Simulation summary

HISS run on D019 Fe3Sn in P63/mmc, +1.8% shear strain between [11-20] and [0001] finished: calculated bandgap energy = 0.00 eV
evGW0@r2SCAN run on AsNO in Cc finished: calculated bandgap energy = 5.06 eV
HSE06 hybrid DFT run on NbPt2 in Immm, (001) plane strained biaxially by +1.6% finished: calculated bandgap energy = 0.00 eV
AM05 run on Re in Pm-3n finished: calculated bandgap energy = 0.00 eV [experiment: Re (P63/mmc): band gap 0 eV (a metal, no gap)]
HSE06 hybrid DFT run on HfZr2NbN4 in Pmm2 finished: calculated bandgap energy = 0.00 eV
HISS run on HfNi4Al3 in P4/mmm finished: calculated bandgap energy = 0.00 eV
MS1 run on Gd2Rh6BC in Fm-3m finished: calculated bandgap energy = 0.00 eV
HSE06 hybrid DFT run on Cs2TiIBr4Cl in I4mm finished: calculated bandgap energy = 2.26 eV
GLLB-SC run on ordered Ge0.75Si0.25 in P-4m2 finished: calculated bandgap energy = 0.53 eV
HSE06 hybrid DFT run on Y3AgO6 in P2/m, same cell size and shape as La3AgO6 finished: calculated bandgap energy = 1.98 eV
DFT-LDA run on Ti2InC MAX phase, -2.25% axial strain along [0001] at fixed cross-section finished: calculated bandgap energy = 0.00 eV [experiment: unstrained Ti2InC (P63/mmc): band gap 0 eV (a metal, no gap)]
MS-PBEl run on ordered Si0.5Sn0.25Ge0.25 in Cc, under uniaxial strain of -1% in the [001] direction finished: calculated bandgap energy = 0.70 eV
HSE06 hybrid DFT run on ordered AlP0.25As0.75 in Pmm2, under uniaxial strain of -1.5% in the [001] direction finished: calculated bandgap energy = 1.99 eV
HSE06 hybrid DFT run on ordered Hf0.5Zr0.5O2 in P-421m, same cell size and shape as HfTiO4 finished: calculated bandgap energy = 5.71 eV
rev-vdW-DF2 run on Li2InGaSe4 in I-4, under uniaxial strain of +3% in the [001] direction finished: calculated bandgap energy = 1.71 eV
DFT (PBEsol) run on cubic KTaO3, relaxed from P4mm finished: calculated bandgap energy = 2.13 eV [experiment: band gap 3.6 eV (n-type)]